ferroelectric orthorhombic hafnium oxide, aluminum at the hafnium position next to titanium at the hafnium position, energetically preferred configuration in each charge state / DFT-HSE06 (remark: not checked against measurements) / lowest principal value of the elastic dipole (positive if it expands the crystal) (charge -1, Fermi level at the valence band top) -15.6 eV / middle principal value of the elastic dipole (positive if it expands the crystal) (charge -1, Fermi level at the valence band top) -3.9 eV / highest principal value of the elastic dipole (positive if it expands the crystal) (charge -1, Fermi level at the valence band top) 0.6 eV
hexagonal gallium nitride, iron at the gallium position next to a beryllium interstitial defect, energetically preferred configuration in each charge state / DD-r2SCAN (remark: not checked against measurements) / lowest principal value of the elastic dipole (positive if it expands the crystal) (charge +1, Fermi level at the valence band top) 7.8 eV / middle principal value of the elastic dipole (positive if it expands the crystal) (charge +1, Fermi level at the valence band top) 8.2 eV / highest principal value of the elastic dipole (positive if it expands the crystal) (charge +1, Fermi level at the valence band top) 12.4 eV
bromellite (beryllium oxide), boron at the beryllium position next to a missing beryllium atom, energetically preferred configuration in each charge state / DD-r2SCAN (remark: not checked against measurements) / lowest principal value of the elastic dipole (positive if it expands the crystal) (charge +1, Fermi level at the valence band top) -3.7 eV / middle principal value of the elastic dipole (positive if it expands the crystal) (charge +1, Fermi level at the valence band top) 0.3 eV / highest principal value of the elastic dipole (positive if it expands the crystal) (charge +1, Fermi level at the valence band top) 5.7 eV
monoclinic ZrO2 (P21/c), C on O's site next to Si on Zr's site, in its lowest form at each charge / DFT-HSE06 (remark: not checked against measurements) / lowest principal value of the elastic dipole (positive if it expands the crystal) (charge +2, Fermi level at the valence band top) -8.5 eV / middle principal value of the elastic dipole (positive if it expands the crystal) (charge +2, Fermi level at the valence band top) -3.0 eV / highest principal value of the elastic dipole (positive if it expands the crystal) (charge +2, Fermi level at the valence band top) 3.9 eV
wurtzite aluminum nitride, zinc at the aluminum position next to a missing aluminum atom, energetically preferred configuration in each charge state / DFT-HSE06 (remark: the spin is unsure; not checked against measurements) / lowest principal value of the elastic dipole (positive if it expands the crystal) (charge -1, Fermi level at the valence band top) 4.4 eV / middle principal value of the elastic dipole (positive if it expands the crystal) (charge -1, Fermi level at the valence band top) 14.2 eV / highest principal value of the elastic dipole (positive if it expands the crystal) (charge -1, Fermi level at the valence band top) 14.8 eV
alpha-Al2O3 (R-3c), Hf on Al's site next to Zn on Al's site, in its lowest form at each charge / DD-r2SCAN (remark: not checked against measurements) / lowest principal value of the elastic dipole (positive if it expands the crystal) (charge 0) 22.3 eV / middle principal value of the elastic dipole (positive if it expands the crystal) (charge 0) 29.0 eV / highest principal value of the elastic dipole (positive if it expands the crystal) (charge 0) 29.0 eV
monoclinic gallium oxide, sulfur at the oxygen position next to interstitial gallium, energetically preferred configuration in each charge state / DFT-r2SCAN (remark: not checked against measurements) / lowest principal value of the elastic dipole (positive if it expands the crystal) (charge +1, Fermi level at the valence band top) 32.4 eV / middle principal value of the elastic dipole (positive if it expands the crystal) (charge +1, Fermi level at the valence band top) 36.5 eV / highest principal value of the elastic dipole (positive if it expands the crystal) (charge +1, Fermi level at the valence band top) 45.7 eV
θ-tantalum nitride (P-6m2), molybdenum at the tantalum position next to a missing tantalum atom, lowest-energy state along the hop path / RPBE (remark: a rival form or path lies close; not checked against measurements) / lowest principal value of the elastic dipole (positive if it expands the crystal) -23.4 eV / middle principal value of the elastic dipole (positive if it expands the crystal) -5.9 eV / highest principal value of the elastic dipole (positive if it expands the crystal) -5.6 eV
4H-silicon carbide, antisite carbon on the silicon sublattice next to scandium at the silicon position, energetically preferred configuration in each charge state / DD-r2SCAN (remark: not checked against measurements) / lowest principal value of the elastic dipole (positive if it expands the crystal) (charge 0) -2.5 eV / middle principal value of the elastic dipole (positive if it expands the crystal) (charge 0) 2.5 eV / highest principal value of the elastic dipole (positive if it expands the crystal) (charge 0) 19.7 eV
rutile tin dioxide (P42/mnm), hafnium interstitial defect, lowest-energy state along the hop path / DFT-r2SCAN (remark: not checked against measurements) / lowest principal value of the elastic dipole (positive if it expands the crystal) (charge +4, Fermi level at the valence band top) 15.6 eV / middle principal value of the elastic dipole (positive if it expands the crystal) (charge +4, Fermi level at the valence band top) 18.1 eV / highest principal value of the elastic dipole (positive if it expands the crystal) (charge +4, Fermi level at the valence band top) 29.1 eV
zinc-blende ZnS (F-43m), nitrogen interstitial defect, lowest-energy state along the hop path / DFT-PBEsol (remark: a rival form or path lies close; not checked against measurements) / lowest principal value of the elastic dipole (positive if it expands the crystal) (charge -1, Fermi level at the valence band top) 2.0 eV / middle principal value of the elastic dipole (positive if it expands the crystal) (charge -1, Fermi level at the valence band top) 4.3 eV / highest principal value of the elastic dipole (positive if it expands the crystal) (charge -1, Fermi level at the valence band top) 9.2 eV
α-quartz silica, sulfur at the oxygen position next to a fluorine interstitial defect, energetically preferred configuration in each charge state / DFT-HSE06 (remark: not checked against measurements) / lowest principal value of the elastic dipole (positive if it expands the crystal) (charge -1, Fermi level at the valence band top) 4.7 eV / middle principal value of the elastic dipole (positive if it expands the crystal) (charge -1, Fermi level at the valence band top) 8.6 eV / highest principal value of the elastic dipole (positive if it expands the crystal) (charge -1, Fermi level at the valence band top) 11.9 eV
HfZrO4 (Pc), La on Hf's site next to Mg on Hf's site, an ordered alloy, in its lowest form at each charge / DD-r2SCAN (remark: the pair may not be bound; not checked against measurements) / lowest principal value of the elastic dipole (positive if it expands the crystal) (charge -3, Fermi level at the valence band top) 13.4 eV / middle principal value of the elastic dipole (positive if it expands the crystal) (charge -3, Fermi level at the valence band top) 25.2 eV / highest principal value of the elastic dipole (positive if it expands the crystal) (charge -3, Fermi level at the valence band top) 32.5 eV
C (Fd-3m), As on C's site next to Be on C's site, in its lowest form at each charge / DD-r2SCAN / lowest principal value of the elastic dipole (positive if it expands the crystal) (charge +1, Fermi level at the valence band top) 5.9 eV / middle principal value of the elastic dipole (positive if it expands the crystal) (charge +1, Fermi level at the valence band top) 44.9 eV / highest principal value of the elastic dipole (positive if it expands the crystal) (charge +1, Fermi level at the valence band top) 44.9 eV
C-type yttrium oxide, fluorine at the oxygen position next to hafnium at the yttrium position, energetically preferred configuration in each charge state / DFT-HSE06 (remark: the supercell may bias an open shell's anisotropy; not checked against measurements) / lowest principal value of the elastic dipole (positive if it expands the crystal) (charge -1, Fermi level at the valence band top) -0.4 eV / middle principal value of the elastic dipole (positive if it expands the crystal) (charge -1, Fermi level at the valence band top) 2.7 eV / highest principal value of the elastic dipole (positive if it expands the crystal) (charge -1, Fermi level at the valence band top) 7.2 eV
tetragonal germanium dioxide, beryllium interstitial defect, lowest-energy state along the hop path / DFT-r2SCAN (remark: not checked against measurements) / lowest principal value of the elastic dipole (positive if it expands the crystal) (charge +2, Fermi level at the valence band top) 7.5 eV / middle principal value of the elastic dipole (positive if it expands the crystal) (charge +2, Fermi level at the valence band top) 11.6 eV / highest principal value of the elastic dipole (positive if it expands the crystal) (charge +2, Fermi level at the valence band top) 11.6 eV